Task: estimate the PBE0-D3(BJ)//ωB97X-D3(BJ) result for the gas-phase dissociative electron attachment e⁻ + ZnMe2(SMe2) → ZnMe(SMe2)⁻ (as loosely held pieces) + CH3 (remark: not checked against measurements).
Answer: minimum energy thermochemically required for the reaction at 0 K 2.29 eV

Q: What does ωB97M-V//ωB97X-D3(BJ) give for the NiCl⁻ + OH channel of dissociative attachment to NiCl(OH) in the gas phase (remark: not checked against measurements; a ground state's spin is unsure)?
A: The minimum energy thermochemically required for the reaction at 0 K is 2.30 eV.

Q: What does PBE0-D3(BJ)//ωB97X-D3(BJ) give for the gas-phase dissociative ionization e⁻ + HfH(NMe2)2 → Hf(NMe2)2⁺ + H + 2 e⁻ (remark: not checked against measurements)?
A: The minimum energy thermochemically required for the reaction at 0 K is 8.65 eV.

Q: What does r²SCAN-D4//ωB97X-D3(BJ) give for the gas-phase ion-pair formation e⁻ + ZnH(NMe2) → ZnH⁺ + NMe2⁻ + e⁻ (remark: not checked against measurements)?
A: The minimum energy thermochemically required for the reaction at 0 K is 10.45 eV.

Q: What does B2GP-PLYP-D3(BJ)//ωB97X-D3(BJ) give for electron-induced heterolytic cleavage of an isolated H2O2 molecule into OH⁺ and OH⁻ ions (parent molecule: hydrogen peroxide) (remark: not checked against measurements)?
A: The minimum energy thermochemically required for the reaction at 0 K is 13.10 eV.

Q: What does CCSD(T)//ωB97X-D3(BJ) give for the gas-phase dissociative electron attachment e⁻ + Al(nPr)Cl2 → AlCl2 + nPr⁻ (remark: not checked against measurements)?
A: The minimum energy thermochemically required for the reaction at 0 K is 3.42 eV.

Q: What does r²SCAN-D4//ωB97X-D3(BJ) give for the gas-phase dissociative ionization e⁻ + AlMe(OSiH3) → AlMe⁺ + SiH3O + 2 e⁻ (remark: not checked against measurements)?
A: The minimum energy thermochemically required for the reaction at 0 K is 11.95 eV.

Task: estimate the ωB97M-V//ωB97X-D3(BJ) result for the gas-phase reaction e + (CH2SiH3)2 → SiH3CH2CH2SiH2 + H⁺ + 2e (parent molecule: 1,4-disilabutane) (remark: not checked against measurements).
Answer: minimum energy thermochemically required for the reaction at 0 K 17.40 eV

Q: What does ωB97M-V//ωB97X-D3(BJ) give for the gas-phase electron–PO2I collision process yielding the PO2⁺ fragment ion, a neutral I atom and 2 free electrons (remark: not checked against measurements)?
A: The minimum energy thermochemically required for the reaction at 0 K is 12.91 eV.

Task: estimate the PBE0-D3(BJ)//ωB97X-D3(BJ) result for the gas-phase reaction e + B(GeH3)Cl2 → B(GeH3)Cl + Cl⁺ + 2e (remark: not checked against measurements).
Answer: minimum energy thermochemically required for the reaction at 0 K 18.01 eV

Q: What does ωB97M-V//ωB97X-D3(BJ) give for the gas-phase ion-pair formation e⁻ + MoCp(CO)2(NO) → MoCp(CO)2⁺ + NO⁻ + e⁻ (remark: not checked against measurements; far from the other functionals; a ground state's spin is unsure)?
A: The minimum energy thermochemically required for the reaction at 0 K is 9.76 eV.

Task: estimate the PBE0-D3(BJ)//ωB97X-D3(BJ) result for gas-phase dissociative attachment (e + MoO2Cl2(OH2) → Cl + MoO2Cl(OH2)⁻, anion made up of weakly associated fragments) (remark: not checked against measurements; a ground state's spin is unsure).
Answer: minimum energy thermochemically required for the reaction at 0 K 1.55 eV

Task: estimate the PBE0-D3(BJ)//ωB97X-D3(BJ) result for the gas-phase dissociative electron attachment e⁻ + RhOBr2 → RhOBr + Br⁻ (remark: not checked against measurements).
Answer: minimum energy thermochemically required for the reaction at 0 K -0.81 eV

Task: estimate the PBE0-D3(BJ)//ωB97X-D3(BJ) result for the gas-phase dissociative ionization e⁻ + RuI(CO)2 → RuI(CO)⁺ + CO + 2 e⁻ (remark: not checked against measurements).
Answer: minimum energy thermochemically required for the reaction at 0 K 10.36 eV

Q: What does PBE0-D3(BJ)//ωB97X-D3(BJ) give for the gas-phase ion-pair formation e⁻ + AlMeEt → AlEt⁺ + CH3⁻ + e⁻ (remark: not checked against measurements)?
A: The minimum energy thermochemically required for the reaction at 0 K is 9.42 eV.

Q: What does ωB97M-V//ωB97X-D3(BJ) give for the gas-phase dissociative electron attachment e⁻ + WFCl3 → WCl3⁻ + F (remark: not checked against measurements)?
A: The minimum energy thermochemically required for the reaction at 0 K is 3.23 eV.